With hybrid DFT (HSE06), we obtain for CdSr₂S₃ (space group Immm, #71) a calculated band gap of 3.0 eV.
Calculations on Tl₂CuAgS₄ (space group I4̄, #82) with PET-OMAD-S (machine-learned potential) yield an enthalpy of formation of -0.2 eV per atom.
With hybrid DFT (HSE06), we obtain for NaGaGeS4 (space group I-4) a volume of 24 Å³/atom.
Calculations on Ca2CdNSb (space group P4/mmm) (on the lattice of Ca2ZnNSb) with PET-MAD-S 1.6 (machine-learned potential) (remark: without LO-TO splitting) yield an ω_max(Γ) of 887 cm-1.
With PBE0, we obtain for In4Ga2P3As3 (space group P3m1) (at 4 GPa) a calculated min. direct gap of 1.736 eV.
Calculations on KHF₂ (space group R3̄m, #166) with DFT (LDA) (remark: doubtful: it includes the strain energy of another functional's geometry) yield an enthalpy of formation of -2.5 eV per atom. As measured, KHF2 (I4/mcm) has a formation enthalpy of -219.98 kcal/mol (298 K).
With DFT (r2SCAN), we obtain for In2GaAlSe4 (space group C2) (remark: doubtful) an electron effective mass of 0.36 m_e.
With DFT (r2SCAN), we obtain for Be₃Ba₃As₂PH₃ (space group R3, #146) a low-frequency dielectric constant of 14.